PBE predicts that VTaSe₄ [No. 187] (no spin) (remark: doubtful: it includes the strain energy of another functional's geometry) has a total energy referenced to the ferromagnetically initialised calculation of 93.53 meV per V atom.
LDA (VWN) gives Ta2VO6 [P42/mnm] (no spin) (remark: doubtful: it includes the strain energy of another functional's geometry) a total energy referenced to the ferromagnetically initialised calculation of 197.7 meV per V atom.
LDA predicts that SbVS₄ [No. 187] (spins alternating (10-10) planes) (remark: doubtful: it includes the strain energy of another functional's geometry) has a total energy referenced to the ferromagnetically initialised calculation of -34.83 meV per V atom.
r2SCAN predicts that ordered VTa₀.₅Nb₀.₅O₄ [No. 44] (no spin) (remark: doubtful: it includes the strain energy of another functional's geometry) has a total energy referenced to the ferromagnetically initialised calculation of 785.4 meV per V atom.
LDA gives TaVO₄ [No. 113] (no spin) (remark: doubtful: it includes the strain energy of another functional's geometry) a total energy referenced to the ferromagnetically initialised calculation of 273.1 meV per V atom.
LDA gives ScVZn₂ [No. 123] (spins alternating (100) planes) (remark: doubtful: it includes the strain energy of another functional's geometry) a total energy referenced to the ferromagnetically initialised calculation of -120.9 meV per V atom.
optB88-vdW predicts that Hf₃VCN₃ [No. 38] (no spin) (remark: doubtful: it includes the strain energy of another functional's geometry) has a total energy referenced to the ferromagnetically initialised calculation of 38.34 meV per V atom.
LDA+U gives rutile VO2 [P42/mnm] (spins alternating (110) planes) (remark: doubtful: it includes the strain energy of another functional's geometry) a total energy referenced to the ferromagnetically initialised calculation of -265.6 meV per V atom.